Calculated properties

compound  space group  system  expt.  method  remark  result
polar orthorhombic (Pca21) ZrO2 with Si on 6.25% of the cation sites  -  (111) film at -1% biaxial strain, one quasi-random Zr30Si2O64 cell  -  HSE06 on r2SCAN+rVV10 geometries  not checked against measurements  calculated energy gap (counting any defect levels) 5.45 eV
*CH3CH2OH → *CH3CH2O + *H on Mo(110) predosed with bromine to 5.3 atoms nm⁻²  -  simulation cell of 1.12 nm² in the surface plane  -  harmonic transition-state theory on RPBE//rev-vdW-DF2  the layer rearranges into a higher form than its reference, and a lower one may exist; any barrier to entering the layer is left out  base-10 logarithm of the reaction probability per incident gas molecule at 300 °C, if not blocked by the layer -9.9
diamond-cubic Ge  No. 227  Pt at a substitutional site, N↑ − N↓ equivalent to 1 μB at q = -1 and 0 μB at q = -2  Ge (Fd-3m): defect level above the valence band 0.5 eV (single crystal, for Pt, acceptor, second level), defect level below the conduction band 0.2 eV (for Pt, second acceptor level)  HSE06 hybrid DFT  the spin is unsure  (-2/-1) charge transition level above the VBM 0.68 eV; (-2/-1) charge transition level below the CBM 0.11 eV
monoclinic HfO2  P21/c  interstitial Mn, in the lowest form on its migration path  -  r2SCAN meta-GGA  not checked against measurements  relaxation volume in charge state +2 with the Fermi level at the valence band maximum 6.7 Å^3; relaxation volume ΔV_rel of the +2 charge state, Fermi energy at the conduction band edge 8.5 Å^3
C  Fd-3m  Ga on C's site  -  HSE06 hybrid DFT  a charge may not be stable; the host's gap may be too narrow; not checked against measurements  (0/+1) charge transition level above the VBM 0.10 eV; donor ionization energy (0/+1) 5.20 eV
oxygen vacancy in amorphous In–Ga–Zn–O (In:Ga:Zn = 10:1:1)  -  realization no. 1 of the 177-atom cell  -  DD-PBE0 + transition-state theory with r2SCAN prefactors  a learned potential made the glass; not checked against measurements  base-10 logarithm of the defect diffusivity in cm²/s at 100 °C in the +2 charge state -18.9; base-10 logarithm of the defect diffusivity in cm²/s at 200 °C in the +2 charge state -15.1; base-10 logarithm of the defect diffusivity in cm²/s at 300 °C in the +2 charge state -12.7; base-10 logarithm of the defect diffusivity in cm²/s at 400 °C in the +2 charge state -10.9
gaseous MgCpH⁻  -  doublet, anion of: (cyclopentadienyl)hydridomagnesium  -  ωB97X-D3(BJ)  more diffuse functions might bind the anion more; the ion is at best metastable  zero-point energy 2.366 eV
OH-terminated α-cristobalite SiO2(101) bearing 4.9 single Si–OH groups per square nanometer  -  F atom (in a molecule with no bond to the surface; bonded to C; one of 3 alike) of intact adsorbed CF3COOH, surface concentration Γ = 0.61 nm⁻²  -  HSE06 ΔSCF on r2SCAN+rVV10 geometries  its lab check passed, but had no case like this  binding energy Eb of the fluorine 1s level with respect to the vacuum level of the surface without adsorbates (calibrated to one measured line) 694.23 eV
the reaction Ni(iPr-amd)2* → Ni(CH3CH(CH3)NC(CH2)NCH(CH3)CH3)(iPr-amd)* + H* on Ni/Si-terminated NiSi(111)  -  iPr-amd: N,N'-diisopropylacetamidinate  -  r2SCAN+rVV10//rev-vdW-DF2  this method puts whole depositions too far uphill  reaction energy with each species adsorbed separately -1.45 eV
amorphous In3GaZn2O8 with an amorphous Al2O3 overlayer  -  Al atom (bonded to 5 O at 1.79 to 1.98 Å; 0.8 Å into the amorphous Al2O3 from the interface) in a stack  -  HSE06 ΔSCF  atoms' shifts narrowly missed their lab check; one small model of the interface; the frozen core made Al's shifts 12% off in test molecules  Al 2p core-level shift with respect to the mean binding energy in the a-Al2O3 interior 0.30 eV
wurtzite Al0.67Sc0.33N(0001) thin-film capacitor with its top and bottom Pt(111) electrodes shorted together  -  8 cation planes thick, ordered alloy with zigzag chains of the rarer cation, fcc Pt strained to fit the film, abrupt single-domain model, with 2/3 N added for each outermost cation at its top interface, polarized toward the top interface  -  HSE06 band edges on the r2SCAN+rVV10 line-up  this method missed its lab check  n-type SBH (polarization away from the interface) 2.15 eV; electron injection barrier at the electrode to which the polarization points 2.56 eV; Schottky barrier for holes ΦBp (P away from the contact) 2.06 eV; hole SBH at the interface on the head side of the polarization vector 1.65 eV
aqueous equilibrium [LaCl(H2O)7]²⁺ + H2O ⇌ [LaCl(OH)(H2O)7]⁺ + H⁺  -  -  -  LC-ωPBE-D3(BJ)/SMD//B3LYP-D4 with no outer waters and a literature proton hydration energy  the same calculation in ωB97M-V/SMD missed its lab check; the method's mean absolute error on like measurements is 4.1 log units  dissociation constant (pKa, 25 °C) 16.2
the reaction cyclo[C(CH3)CH2CH2CHCH]* → MeCpH* + H* on Si-terminated PtSi(011) (axes b < a < c)  -  MeCpH: 1-methylcyclopentadiene  -  RPBE//rev-vdW-DF2  not checked against measurements  reaction energy with each species adsorbed separately -0.37 eV
a-Si3N4 slab terminated by NH2 (4.3 nm⁻²) and NH (4.3 nm⁻²)  -  reaction N-H* + Hf(MeCp)2Me(OMe) → N-Hf(MeCp)2(OMe)* + CH4 (Hf(MeCp)2Me(OMe) = methoxo(methyl)bis(methylcyclopentadienyl)hafnium) at a full inhibitor layer of acetylacetone (enol) (bound by Hacac + NH2* → C5H7O2* + NH3; 3.4 per nm²), less one molecule per cell,, 10 Pa gas pressure, 1.16 nm² cell  -  transition-state theory on optB88-vdW//r2SCAN+rVV10  not checked against measurements; an unconfirmed saddle; its edge-sharing tetrahedra may be unusually reactive; one patch of a glass that a learned potential made; the separated products may be too high; the slab has a lower form; with estimated vibrations  base-10 logarithm of the per-site net rate in s⁻¹ at 150 °C, assuming no competing reactions -16.6; base-10 logarithm of the per-site net rate in s⁻¹ at 250 °C, assuming no competing reactions -14.3; base-10 logarithm of the per-site net rate in s⁻¹ at 350 °C, assuming no competing reactions -12.8
fragmentation of surface-bound Mo(NH)I3 into surface-bound MoI3 and NH on the (001) face of beta-Mo2N terminated by molybdenum and nitrogen  -  -  -  optB88-vdW//rev-vdW-DF2  this method puts whole depositions too far uphill; the program warned about an electronic state  reaction energy with each species adsorbed separately 0.41 eV
free pair of neutral krypton and barium atoms  -  head-on impact, CM-frame energies, lowest electronic state obtained  -  scalar-relativistic CCSD(T)  not checked against measurements  r_min at 1000 eV 0.699 Å; r_min at 3000 eV 0.4909 Å
amorphous Ga-Zn oxide (Ga:Zn = 2:1)  -  Ga atom (neighbours O at 1.83, 1.84, 1.84 and 1.88 Å; nearest metal Ga at 3.17 Å), defect-free, quenched sample 2  -  LAK ΔSCF on r2SCAN geometries  not checked against measurements; a learned potential made the glass  core-electron binding energy shift ΔCEBE of Ga 2p from the Ga mean in the defect-free film 0.26 eV
Hf-alloyed SrTiO3 perovskite with 1 Hf on the Ti sublattice per 4 formula units  -  (111) film coherently strained to SrRuO3, space group P1  -  r2SCAN+rVV10  not checked against measurements; for one orientation of the dopants  mean strontium–ligand distance 2.722 Å; shortest bond distance involving strontium 2.530 Å; effective co-ordination number of strontium 10.7; largest Sr displacement magnitude u_max from ideal positions 0.10 Å; mean hafnium–ligand distance 2.049 Å; shortest bond distance involving hafnium 2.039 Å
solid Cu2(C8H18Si2)2(C2O4) (C8H18Si2 has SMILES C[Si](C)(C)C#C[Si](C)(C)C, C2O4 has SMILES O=C([O-])C(=O)[O-])  -  C2/c molecular crystal with 2 formula units in the primitive unit cell  -  r2SCAN+rVV10//rev-vdW-DF2  the same calculation in rev-vdW-DF2 missed its lab check on differences between like compounds  energy of sublimation in the static-lattice approximation 186.0 kJ/mol; subl. enthalpy (298 K, ΔE_static − 2RT approximation) 181.0 kJ/mol
Si(CH3)3(N(C(CH3)(NCH(CH3)2))(CH(CH3)2)) adsorbed on Cu(111)  -  -  -  r2SCAN+rVV10//rev-vdW-DF2  the same calculation in rev-vdW-DF2 missed its lab check  energy of adsorption (negative = exothermic) -1.09 eV; E_f (vs. CH4(g), NH3(g), SiH4(g), H2(g)) 7.14 eV
V_O in a TiN(001)-electrode stack of amorphous HfO2  -  interface #1, 7.0 Å from the electrode's outermost atomic layer, in amorphous HfO2, CN = 3 (Hf), 8.6×10¹³/cm²  -  r2SCAN meta-GGA  one site in one model; includes a wider rearrangement of the stack; not checked against measurements  defect formation energy at the electrode Fermi level, referenced to O2 molecules 6.79 eV; reaction energy for O scavenging from this site by the electrode, interstitial incorporation in its interior (negative = exothermic) 8.38 eV; scavenging energy for moving this site's O into an existing N vacancy in the electrode (negative = favourable) 2.15 eV; energy change on moving this site's O atom to the closer interface (negative if energetically favorable) 2.61 eV
D022 Al3Hf(112) under a thin melt-quenched TiN layer  -  layer of 45 atoms per nm², mean of 2 samples, 116 Å² surface cell  -  PBEsol + SOC + Boltzmann transport  the same calculation in r2SCAN missed its lab check on pure metals; a learned potential made the layer; so thin a layer can crystallize, which makes the result depend on the cell  1 − p, with p the Fuchs specularity parameter (0 for specular reflection) 0.891; thickness-normalized surface resistivity contribution, Δρ·t per surface, thick film, current-direction average 23.82 μΩ cm nm; thickness-normalised excess resistivity Δρ·d for one surface of a thick film, current in the [11-1] direction 28.31 μΩ cm nm; thickness-normalised excess resistivity Δρ·d for one surface of a thick film, current in the [1-10] direction 19.32 μΩ cm nm
the reaction cyclo[CH(SiH)CHCHCHCH]* → cyclo[CH(Si)CHCHCHCH]* + H* on Si-terminated TiSi(210) (axes b < c < a)  -  -  -  rev-vdW-DF2  not checked against measurements  reaction energy with each species adsorbed separately 0.22 eV
gas-phase dissociation SnCl(NMe2)⁺ → Sn(NMe2)⁺ + Cl  -  -  -  ωB97M-V//ωB97X-D3(BJ)  not checked against measurements; a structure keeps a stray imaginary mode  ΔE_diss(0 K) 2.61 eV